DFT results

Compound & Case & Theory & Remark & Core-level Co 2p3/2 binding energy (from the Fermi level, calibrated to one measured line) [eV] \\
\hline
adsorbate-free Co (0001) facet & surface Co atom (bonded to 9 Co, and to Cl of the adsorbate; 0.1 Å above the adsorbate-free surface's top heavy atom; one of 6 alike) beside the adsorbed product of the step TiCl3* → TiCl2* + Cl* (earlier: TiCl4 dissociates at its bond to Cl), surface concentration Γ = 1.19 nm⁻² & RPBE ΔSCF on r2SCAN+rVV10 geometries & its lab check passed, but had no case like this; its calibration, in a metal, may not carry over; the product may have lower forms; about the mean of a spin-split line & 778.10 \\